{"formula": "KTl2Br3", "sg": "Immm", "case": "(010) surface, 13.1 Å film", "xc": "r2SCAN meta-GGA", "CBM depth below vacuum [eV]": 2.12}
{"formula": "monoclinic In2Ga4Te5Se", "sg": "Cm", "case": "isolated sheet, 1L nanosheet", "xc": "HISS", "remark": "doubtful", "CBM depth below vacuum [eV]": 3.35}
{"formula": "HfGeO4", "sg": "P4/nbm", "case": "(100) surface, 10.2 Å film", "xc": "TASK", "CBM depth below vacuum [eV]": 2.48}
{"formula": "ScGa2AlO6", "sg": "C2/c", "case": "(001) surface, 10.3 Å film", "xc": "r2SCAN meta-GGA", "CBM depth below vacuum [eV]": 3.61}
{"formula": "monoclinic titanium molybdenum sulfide (TiMo2S6)", "sg": "Cm", "case": "isolated sheet, 1L nanosheet", "xc": "r2SCAN+rVV10", "CBM depth below vacuum [eV]": 6.10}
{"formula": "orthorhombic Sc2S2Se", "sg": "Immm", "case": "(100) surface plane, 7.4 Å thick film", "xc": "DFT (PBEsol)", "CBM depth below vacuum [eV]": 4.02}
{"formula": "CdGaSbTe", "sg": "R3m", "case": "(11-20) surface, 8.8 Å film", "xc": "r2SCAN+D3(BJ)", "CBM depth below vacuum [eV]": 3.80}
{"formula": "ordered GaSe0.5S0.5", "case": "V(Ga)^0 (next to 1 Ga, 2 S and 1 Se) in a sheet, calculated in a cell of 32 atoms", "xc": "HSE06 hybrid DFT", "remark": "doubtful", "CBM depth below vacuum [eV]": 5.93}